Computed values

We ran GLLB-SC on Cd5ZnSSe5 in P3m1 (biaxially strained by -3% in the (0001) plane) and found that its hole effective mass (harmonic mean over directions) is 0.303 mₑ.